First-principles data

## AsCaSe$_3$ [#1], sulfur atom occupying an arsenic lattice site (site 1 of 2), 1 in 6
PBEsol results
lattice parameter a: 5.754 Å
cell length b: 5.700 Å
c lattice constant: 8.270 Å
average nearest-neighbor distance at the 3-coordinate dopant site: 2.427 Å
relative variation of the volume per atom: -0.609 %

## Ge$_5$Si [#4]
PET-OMAD-S (machine-learned potential) results
formation enthalpy: 0.1 eV/atom